Simulation summary

crystal & space group & case & method & remark & result \\
\hline
monoclinic Sc$_{5}$O & C2/c, monoclinic & (1 0 $\bar{1}$)-oriented surface & r²SCAN & - & work function φ 2.90 eV \\
tetragonal SnIn$_{2}$CdAs$_{4}$ & I$\bar{4}$2m, tetragonal & - & HSE06 & - & calculated direct band gap 0.34 eV; calculated E$_{g}$^SOC 0.24 eV \\
monoclinic Au$_{2}$Mg$_{3}$Tm & P2$_{1}$/c, monoclinic & non-spin-polarized & r²SCAN & - & formation energy from the elements -0.63 eV per atom \\
orthorhombic Ca$_{2}$GeSe$_{2}$S$_{2}$ & Ama2, orthorhombic & - & a model fitted to full electron-phonon transport (PBEsol, on bands fitted to HSE06's, with spin-orbit coupling) & - & peak directionally averaged thermoelectric power factor for holes, predicted by a model fit to full matrix elements 2.2 μW/(cm K²); optimal orientation-averaged n-type S²σ from a model fitted to full e-ph matrix elements 2.5 μW/(cm K²) \\
RuP3 & P-1 & - & HSE06 & - & magnetic moment per atom 0.00 μ_B/atom \\
tetragonal Y$_{2}$CaO$_{2}$ & I4/mmm, tetragonal & - & r²SCAN+rVV10 & - & minimum ħω_p over polarizations 0.85 eV; plasma frequency anisotropy ω$_{p}$,mid/ω$_{p}$,max along the principal axes 1; α$_{sol}$ (flat surface) 48 %; daylight transmittance at a film thickness of 10 nm 75 %; −Re(ε)/Im(ε) at a wavelength of 1550 nm 1.78; reflectance (1550 nm) 78 % \\
Mg5VO6 & C2/m & - & Boltzmann equation in r²SCAN & without scattering by spins & κ$_{ph}$ anisotropy (most conductive over least conductive direction) at room temperature in r2SCAN 1.2; smallest principal value of the lattice thermal conductivity tensor at room temperature calculated with the r²SCAN functional 28.01 W/m·K; r2SCAN BTE lattice thermal conductivity at room temperature, averaged over x, y and z 30.43 W/m·K \\
orthorhombic InAu$_{4}$Mg & Cmmm, orthorhombic & - & r²SCAN, with independent particles & - & imaginary refractive index k of the film at 248 nm 1.83; thin-film refractive index (n) at λ = 248 nm 1.19 \\